Crystal, Space group, System, Theory, Remark, Mean atomic volume [Å³/atom]
CLi6S, P-6m2, -1.5% (0001) biaxial strain, DFT-PBEsol, doubtful, 12
GaIn2Sb3, Cc, +0.5% (010) biaxial strain, DFT-PBE, -, 34